Computed values

amorphous In-Ga-Zn oxide (In:Ga:Zn = 5:1:3), O atom (of those within 4 Å) whose 1s level changes most at an O vacancy (charge 0)
functional: LAK with a full core hole on r2SCAN geometries
remark: such values missed their lab check; a learned potential made the glass; some sites may ionize in a larger cell; some sites aren't minima in HSE06
21-site mean of the normalised first moment M_1/M_0 of the O K-edge XAS (528–548 eV integration window, 1 eV broadening, calibrated against the measured ZnO peak): 538.35 eV
normalized first moment of the O K-edge XAS over 528–548 eV (1 eV broadening, energy axis aligned to the experimental ZnO peak, lowest of 21 sites): 537.96 eV
highest O K-edge XAS centroid among 21 sites (528–548 eV window, 1 eV broadening, aligned to the experimental peak of ZnO): 538.82 eV
1σ(E_centroid) for O K-edge XAS over 21 sites: 0.25 eV
centroid of the O K-edge X-ray absorption spectrum from 528 to 548 eV, broadened by 1 eV, aligned to the experimental peak of ZnO and averaged over the 6 O sites coordinated by 2 In and 1 Ga: 538.33 eV
centroid of the O K-edge X-ray absorption spectrum from 528 to 548 eV, broadened by 1 eV, aligned to the experimental peak of ZnO and averaged over the 5 O sites coordinated by 3 In and 1 Zn: 538.15 eV

amorphous Ga-Zn oxide (Ga:Zn = 5:1), O atom (of those within 4 Å) whose 1s level changes most at an O vacancy (charge +2)
functional: LAK with a full core hole on r2SCAN geometries
remark: such values missed their lab check; a learned potential made the glass; some sites include a lasting rearrangement of the glass
O K-edge NEXAFS centroid position (528 to 548 eV, broadened by 1 eV, energy axis calibrated on the experimental ZnO peak, mean of the 20 absorbing sites with a first coordination shell of 3 Ga): 538.61 eV
centroid of the O K-edge X-ray absorption spectrum from 528 to 548 eV, broadened by 1 eV, aligned to the experimental peak of ZnO and averaged over the 5 O sites coordinated by 3 Ga and 1 Zn: 538.64 eV
mean shift of the O K-edge absorption onset relative to the same atom in the defect-free structure (35 sites): -0.03 eV
shift in the O K-edge onset energy relative to the same atom in the defect-free structure, lowest value among 35 sites: -1.44 eV
displacement of the oxygen K-edge absorption threshold energy from the same atom's defect-free value, maximum over 35 sites: 1.07 eV
O K-edge onset shift std. dev. (1σ, 35 sites): 0.57 eV